First-principles data

r2SCAN with HSE06 band edges predicts that interstitial Y in pyrochlore Y2Ge2O7 [Fd-3m] (in the growth that favours it most) (remark: further charges may be stable) has a formation energy in the +3 charge state with the Fermi level at the valence band maximum of -1.80 eV and a formation energy in the +2 charge state with the Fermi level at the valence band maximum of 1.17 eV.
DFT-HSE06 gives Si-site Al in Cu2SiSeS2 [Imm2, no. 44] an acceptor ionization energy (0/−) of 0.06 eV and a (0/−) defect level below the bottom of the conduction band of 1.21 eV.
r2SCAN with spin–orbit coupling predicts that Ag2ZnIn2S5 [Cm] (remark: The undoped crystal's own electrons and holes change the coefficient by 10 μV/K or more up to 10¹⁸ per cm³ at 600 K and up to 10¹⁹ at 900 K, and the second set's often at heavier doping and lower temperature too. Those values, of which some even have their sign reversed, hang on the gap, and on giving electrons and holes the same relaxation time. r2SCAN usually makes a gap too narrow. HSE06 gives these bands a gap of 1.25 eV) has an undoped Seebeck coefficient along the best-conducting direction at room temperature of -285 μV K⁻¹ and an undoped Seebeck coefficient along the second-best conducting direction at room temperature of -902 μV K⁻¹.
r2SCAN with spin–orbit coupling predicts that ZrNbNi2Ge4 [P4mm, no. 99] has an orbital moment μL of Nb for spins parallel to the c axis of 0.005 Bohr magnetons.